r2SCAN meta-GGA gives Zr3CoGa5 in P-62m an interband ε2 (0.5 eV) of 26, an interband ε2 (0.75 eV) of 16, an interband ε2 (1 eV) of 17, an interband ε2 (1.25 eV) of 22, an interband ε2 (1.5 eV) of 25 and an interband ε2 (2 eV) of 28. r2SCAN meta-GGA gives BaPt2 in P6/mmm a states at the Fermi level per eV per atom of its element (Ba 5d) of 0.019 and a states at the Fermi level per eV per atom of its element (Pt 5d) of 0.10. r2SCAN meta-GGA predicts that Hf2FeCoIr2Al2 in P-4m2 has a states at the Fermi level of 0.13 per eV per atom. r²SCAN+U+rVV10 shifted to the HSE06 gap gives K2NaFeCl6 in Fm-3m an onset of direct absorption at 10 per μm of 3.57 eV, a direct absorption at 589 nm of 0.00 per μm and an efficiency of an ideal solar cell 0.5 μm thick by direct absorption of 2.3 %. r2SCAN meta-GGA predicts that WNiRhPt3 in Cmcm has a theoretical band gap with spin-orbit coupling of 0.00 eV. r2SCAN meta-GGA gives Ni4Pt2Ga in P1 a theoretical band gap with spin-orbit coupling of 0.00 eV. r2SCAN meta-GGA predicts that YRhP in P-6m2 has an interband ε2 (3 eV) of 4.3 and an interband ε2 (5 eV) of 9.2. r2SCAN meta-GGA predicts that Ti3FeCu2Al3 in P-62m has an interband ε2 (0.5 eV) of 41, an interband ε2 (0.75 eV) of 37, an interband ε2 (1 eV) of 36, an interband ε2 (1.25 eV) of 37, an interband ε2 (1.5 eV) of 39 and an interband ε2 (2 eV) of 23. r2SCAN meta-GGA predicts that AcZnPa2N5 in I4/mcm has an electron effective mass of 0.94 electron masses. HSE06 hybrid DFT gives Cu4P3Se4 in P-1 a theoretical band gap of 1.7 eV. r2SCAN meta-GGA predicts that La9In2Ga in P4/mmm has a states at the Fermi level of 1.27 per eV per atom. r2SCAN meta-GGA gives LaAg5S4 in C2/m a nearest neighbours (Ag–S) of 2.45 Å and a nearest neighbours (La–S) of 2.88 Å. r²SCAN+U gives FeSe4O10 in Pnc2 a hole mass (along a) of 4.6 m_e, a hole mass (along b) of 6.3 m_e and a hole mass (along c) of 6.6 m_e. r2SCAN meta-GGA predicts that CeNi3 in P6_3/mmc has a plasma frequency of 1.81 eV, a rms Fermi velocity of 1.46 ×10⁵ m/s, a resistivity times mean free path of 24.2 ×10⁻¹⁶ Ω m², a lowest plasma frequency of 1.60 eV, a highest plasma frequency of 2.17 eV and a resistivity times mean free path along best axis of 18.2 ×10⁻¹⁶ Ω m². r²SCAN shifted to the HSE06 gap predicts that NaTl2PuF6 in C2/m has a refractive index at 589 nm (along b) of 1.72, a refractive index at 589 nm (along c) of 1.73 and a refractive index at 589 nm (perpendicular to the bc plane) of 1.74. r²SCAN+rVV10 predicts that C16H18N2S2 in P2_1/c has an energy above hull of 186 meV/atom, a cohesive energy of 4.78 eV/atom and a density of 1.35 g/cm³.